Calculated properties

[r2SCAN+rVV10] Pd8AuSn2 [C2/m], (110) surface, 7.8 Å film: density of states within about 0.2 eV of the Fermi energy = 0.435 states/eV per atom
[mTASK] HfTiMoCu [P4mm, No. 99], (110) surface plane, film thickness 4.6 Å: density of states within about 0.2 eV of the Fermi energy = 0.887 states/eV per atom
[r2SCAN] La5IrGa2 [Pbam, No. 55], (100) surface plane, film thickness 11.9 Å: density of states within about 0.2 eV of the Fermi energy = 0.961 states/eV per atom
[r2SCAN] Hf5In2, (100) film, about 13 Å thick ({211} on the underlying cubic axes), with Sc for the outermost Hf: density of states within about 0.2 eV of the Fermi energy = 1.009 states/eV per atom
[PBEsol] V2Mo, (110) film, about 11 Å thick, with Nb for the outermost V: density of states within about 0.2 eV of the Fermi energy = 0.839 states/eV per atom
[r2SCAN+rVV10] Hf5Ru4Ni [P4/mmm], (101) surface, 12.5 Å film (remark: doubtful: the cells may differ in a second way, such as a distortion that only some of them made, so their differences needn't come from the stated change): density of states within about 0.2 eV of the Fermi energy = 0.544 states/eV per atom
[PBEsol] WAl, (001) surface slab, thickness ~11 Å, Ni replacing the outermost Al atoms (remark: doubtful): density of states within about 0.2 eV of the Fermi energy = 0.743 states/eV per atom
[LDA] Y5RhAu4 [P4/mmm, No. 123], (110) surface plane, film thickness 5.0 Å: density of states within about 0.2 eV of the Fermi energy = 0.913 states/eV per atom
[MS1] WMo2O8 [P-3m1, No. 164], free-standing 2D crystal, layer count 2: density of states within about 0.2 eV of the Fermi energy = 0.253 states/eV per atom
[PBEsol] Rh2Si [Pnma, No. 62], (001) surface plane, film thickness 11.1 Å: density of states within about 0.2 eV of the Fermi energy = 0.778 states/eV per atom
[OFR2] Nb3In [P4/mmm]: density of states within about 0.2 eV of the Fermi energy = 0.640 states/eV per atom
[HSE06] Rh2AgSi [P4/mmm, No. 123]: density of states within about 0.2 eV of the Fermi energy = 0.342 states/eV per atom, average band velocity magnitude at E_F = 6.476 10⁵ m/s
[HSE06] Pd2Bi [Cmc21], (110) surface, 10.1 Å film: density of states within about 0.2 eV of the Fermi energy = 0.422 states/eV per atom
[PBEsol] La3ZnIn2 [P-3m1, No. 164], (10-10) surface plane, film thickness 4.7 Å: density of states within about 0.2 eV of the Fermi energy = 1.089 states/eV per atom
[PBEsol] SrZn2Al5 [Immm, No. 71], (010) surface plane, film thickness 7.3 Å (remark: doubtful): density of states within about 0.2 eV of the Fermi energy = 0.524 states/eV per atom
[r2SCAN] CePdIn4 [Cmcm], (110) surface, 4.4 Å film: density of states within about 0.2 eV of the Fermi energy = 0.796 states/eV per atom, highest spin magnetic moment among all atomic sites = 1.058 Bohr magnetons
[N12] Nb2WTiO8 [Cmmm, No. 65], (010) surface plane, film thickness 10.3 Å: density of states within about 0.2 eV of the Fermi energy = 0.555 states/eV per atom
[PBEsol] inverse Heusler Mn2CoGe [F-43m, No. 216], (110) surface plane, film thickness 6.0 Å (remark: doubtful): density of states within about 0.2 eV of the Fermi energy = 1.070 states/eV per atom, highest spin magnetic moment among all atomic sites = 2.850 Bohr magnetons
[PBEsol] Pt3Ni5 [P4/mmm, No. 123], (110) surface plane, film thickness 9.4 Å: density of states within about 0.2 eV of the Fermi energy = 1.620 states/eV per atom, DOS spin polarization near E_F = -60.83 %, highest spin magnetic moment among all atomic sites = 0.787 Bohr magnetons
[HSE06] Pt3Ag2 [P-3m1], (0001) surface, 11.8 Å film: density of states within about 0.2 eV of the Fermi energy = 0.298 states/eV per atom
[r2SCAN+D3(BJ)] Cu2P [Fm-3m, No. 225], (111) surface plane, film thickness 9.4 Å: density of states within about 0.2 eV of the Fermi energy = 0.518 states/eV per atom
[r2SCAN] MgAg2Zn [Fm-3m], (110) surface, 11.3 Å film: density of states within about 0.2 eV of the Fermi energy = 0.363 states/eV per atom
[HSE03] NbRu3 [I4/mmm, No. 139]: density of states within about 0.2 eV of the Fermi energy = 0.822 states/eV per atom, average band velocity magnitude at E_F = 5.781 10⁵ m/s
[HSE06] Sc4RuCo [I422], (100) surface, 12.5 Å film: density of states within about 0.2 eV of the Fermi energy = 0.555 states/eV per atom